- monoclinic CsRbSn2O3 [No. 5]: TM hole mass (harmonic mean over directions) 0.316 m_e